Within LDA (VWN), tetragonal WTi4 (space group I4/m) is found to have a density of states N(E) averaged over approximately EF ± 0.2 eV of 1.613 states/eV per atom.
Mg2RuPtCu4 (space group I4/mmm) was studied in HSE06, where its density of states N(E) averaged over approximately EF ± 0.2 eV equals 0.199 states/eV per atom, its spin polarisation near the Fermi level equals -12.35 % and its maximum local spin moment equals 1.342 μ_B.
Within HISS, tetragonal Cu4Ti3Zr (space group P4mm) is found to have a density of states N(E) averaged over approximately EF ± 0.2 eV of 0.514 states/eV per atom.
Within HSE06, tetragonal InPtRhTi (space group I-4m2) (cell parameters taken from ScRhPtIn) is found to have a density of states N(E) averaged over approximately EF ± 0.2 eV of 0.298 states/eV per atom and a mean Fermi speed of 3.668 10⁵ m/s.
KSi (space group P3m1) was studied in vdW-DF, where its density of states N(E) averaged over approximately EF ± 0.2 eV equals 0.350 states/eV per atom and its mean Fermi speed equals 3.422 10⁵ m/s.
Within PBEsol, tetragonal NiPdCaP2 (space group I-4m2) (+2.4% strain applied along the [001] axis) is found to have a density of states N(E) averaged over approximately EF ± 0.2 eV of 0.452 states/eV per atom, an E_strained − E_unstrained of 4.584 meV per atom and an applied uniaxial stress (σ > 0 for tension) of 3.872 GPa.
monoclinic VSnS4 (space group P2/m) was studied in BEEF-vdW (remark: doubtful: it relaxed to a cell whose proportions differ from the given one's by over 8%), where its density of states N(E) averaged over approximately EF ± 0.2 eV equals 0.474 states/eV per atom, its spin polarisation near the Fermi level equals 81.12 % and its maximum local spin moment equals 0.962 μ_B.
trigonal Ga2Au2S3Se (space group P3m1) (P = 3 GPa) was studied in optB88-vdW, where its density of states N(E) averaged over approximately EF ± 0.2 eV equals 0.395 states/eV per atom.
tetragonal AlCu2Ni (space group P4/mmm) (cell parameters taken from TiCu2Al) was studied in r²SCAN, where its density of states N(E) averaged over approximately EF ± 0.2 eV equals 0.456 states/eV per atom, its mean Fermi speed equals 5.462 10⁵ m/s, its maximum local spin moment equals 0.000 μ_B, its free-carrier plasma energy averaged over all directions equals 5.637 eV, its bare in-plane plasma frequency ωp,ab equals 6.266 eV and its c-axis Drude plasma frequency equals 4.099 eV.
TaRu2Co (space group P4/mmm) was studied in PBEsol+SOC, where its density of states N(E) averaged over approximately EF ± 0.2 eV equals 1.124 states/eV per atom.
BaPt3Si2 (space group P6/mmm) was studied in LDA, where its density of states N(E) averaged over approximately EF ± 0.2 eV equals 0.546 states/eV per atom.
HfSeTe (space group P3m1) (+1% biaxial strain in the (0001) plane) was studied in LDA (VWN), where its density of states N(E) averaged over approximately EF ± 0.2 eV equals 0.171 states/eV per atom and its mean Fermi speed equals 3.122 10⁵ m/s.
Ta2WAl3 (space group R-3m) was studied in LDA, where its density of states N(E) averaged over approximately EF ± 0.2 eV equals 0.640 states/eV per atom.
tetragonal PdCoP (space group P4/nmm) was studied in PBEsol, where its density of states N(E) averaged over approximately EF ± 0.2 eV equals 0.249 states/eV per atom.
Within WC, orthorhombic IrMoSi (space group Imma) is found to have a density of states N(E) averaged over approximately EF ± 0.2 eV of 0.554 states/eV per atom.
Within TPSS, tetragonal ZrScP (space group P4/nmm) (cell parameters taken from ScTiP) is found to have a density of states N(E) averaged over approximately EF ± 0.2 eV of 0.746 states/eV per atom.